HfV2O6 (Pbcn), double counting: following, bands: r2scan, kelvin: 600, wavelength: 633 by r2SCAN+DMFT at 600 K with no U on the anions (remark: as a metal, which may be false) → gap of the paramagnet in DMFT's optics 0.0 eV, reflectance at 633 nm by DMFT 16 %, absorption coefficient at 633 nm by DMFT 3.8 per μm, weight of the conductivity under 0.5 eV by DMFT, as a share of the bands' 27 %, solar absorptance of a metal's flat surface by DMFT 81 %, daylight transmittance of a metal's 10 nm film by DMFT 86 %